Computed values

We ran r²SCAN on Nb_Ru in CsCl-type TiRu (doped with 25% niobium) and found that its a is 3.108 angstrom, its ⟨d⟩ from the doped site to its 8 NNs is 2.691 angstrom and its change in average atomic volume is 4.081 %.